Simulation summary

Task: estimate the RPBE result for a 4-atom Cu cluster on TiN(111), with a full layer of O in the places of the next N, and H on one O in three (lowest form found, unreacted with the surface) (remark: the same calculation in r2SCAN+rVV10 missed its lab check; the intact adatom is only metastable; an idealized termination).
Answer: average adatom–adatom binding energy per atom of the cluster, isolated-adatom reference (positive = attractive) 1.19 eV and E_(N−1) + E1 − EN (adsorbed clusters and isolated adatom) 1.07 eV

Q: What does HSE06+D3(BJ)//r2SCAN+rVV10 give for a 2-atom W cluster on a free monolayer of MoS2, with one top S in 16 missing (lowest form found, unreacted with the surface) (remark: the same calculation in r2SCAN+rVV10 missed its lab check; each separated part has a vacancy of its own; rests on an intact structure that is metastable against reacting with the surface; the program warned about an electronic state; the flat form isn't level)?
A: The average adatom–adatom binding energy per atom of the cluster, isolated-adatom reference (positive = attractive) is -0.05 eV and the E_(N−1) + E1 − EN (adsorbed clusters and isolated adatom) is -0.11 eV.

Task: estimate the rev-vdW-DF2 result for 5-atom Ni cluster supported on α-cristobalite SiO₂(101) with a single-silanol density of 4.9 nm⁻² (best structure from the search, no reaction with the substrate) (remark: the same calculation in r2SCAN+rVV10 missed its lab check; may include a change of the surface itself; rests on an intact structure that is metastable against reacting with the surface; a cluster changed between flat and heaped in this method).
Answer: average adatom–adatom binding energy per atom of the cluster, isolated-adatom reference (positive = attractive) 1.22 eV, E_(N−1) + E1 − EN (adsorbed clusters and isolated adatom) 1.79 eV, energy per metal atom referenced to the bulk phase of the metal 2.15 eV and E_frag (3 + 2 atoms, fragments adsorbed) 2.54 eV

Q: What does rev-vdW-DF2 give for a 3-atom tungsten cluster supported on fluorinated α-Al₂O₃(0001) at a bridging fluorine coverage of 15.3 nm⁻² (best structure from the search, no reaction with the substrate) (remark: the same calculation in r2SCAN+rVV10 missed its lab check; a cluster changed between flat and heaped in this method; the flat form isn't level)?
A: The average adatom–adatom binding energy per atom of the cluster, isolated-adatom reference (positive = attractive) is 3.56 eV, the E_(N−1) + E1 − EN (adsorbed clusters and isolated adatom) is 5.50 eV, the energy per metal atom referenced to the bulk phase of the metal is 5.02 eV and the mean adsorption energy per atom relative to free atoms (positive = exothermic) is 3.71 eV.